Simulation summary

rev-vdW-DF2 gives the band of the O-H stretch of weakly hydrogen-bonded OH bonded to Si (the lower in wavenumber of 2 such; one mode per cell) at the reacting site before the step O-SiMe3* + AlMe2(OiPr) → O-AlMe(OiPr)* + SiMe4 (earlier: SiMe3(NMe2) binds at O-H and loses NMe2 as HNMe2) on (101) surface of α-cristobalite SiO2 with 4.9 Q³ silanols/nm² (cell area 1.6 nm²) a mean bond length ⟨r⟩ of the stretching bonds of 0.981 Å.